Computed values

Formula  Space group  Theory  Result
Ga<sub>4</sub>NP<sub>2</sub>Sb  R3m  DFT-LDA  volume 19.3 A^3/atom
LiAg3TiSe4  P-43m  hybrid DFT (HSE06)  formation energy -0.75 eV atom⁻¹